First-principles data

Compound; Symmetry; Case; Functional; Remark; Result
wurtzite GaN; P63mc; Mn on Ga's site next to Sc on Ga's site, charge +2, spin 1, about Cs symmetry, nucleus: Ga with 4 N at 1.92 to 2.04 Å, 3.2 Å from the atom with the most spin, mean of 2 alike; PBEsol on HSE06 geometries; -; "CQ(⁶⁹Ga) 27.0 MHz; atomic spin population (Voronoi partitioning) 0.009 electrons"
Ge(111), with one Br on each top Ge atom; -; "etch step (*Ge)2GeBr2 + HF(g) → (*Ge)GeBr2F + *GeH (HF breaking the Ge-Ge back bond; once the site has reacted with 1 Br2), 1.25 nm² cell"; rev-vdW-DF2//r²SCAN+rVV10; "r2SCAN+rVV10 missed its lab check on barriers; a barrierless path may exist; a higher saddle may lie on the way; an adsorbed atom starts beneath the surface; includes the strain of a crowded layer; its electronic state is in doubt; other bonds change too; the path was followed in a higher electronic state; the saddle covers only a later part of the step; the saddle covers only part of the step"; activation barrier in the reverse direction 0.49 eV